DFT results

| formula | symmetry | system | theory | remark | result |
|---|---|---|---|---|---|
| Pb₆Se₇Zn | R-3m, no. 166 | uniaxially strained by +3.6% along [0001] | PET-OMAD-S (machine-learned potential) | - | ΔE vs. the undeformed cell 4.384 meV/atom; uniaxial stress (+ tensile, − compressive) 1.566 GPa |
| Ge₄TiV | F222, no. 22 | biaxially strained by -1.6% in the (001) plane | LDA | doubtful | ΔE vs. the undeformed cell 5.645 meV/atom |
| 2H-CuGaO2 | P63/mmc | +3% biaxial strain in the (0001) plane | PBEsol | - | ΔE vs. the undeformed cell 16.82 meV/atom; mean in-plane stress σ∥ (positive = tensile) 7.692 GPa |
| cubic perovskite BaO₃Sn | - | uniaxially strained by -0.75% along [110] | rigid-ion Morse (force field) | - | ΔE vs. the undeformed cell 0.586 meV/atom; uniaxial stress (+ tensile, − compressive) -1.788 GPa |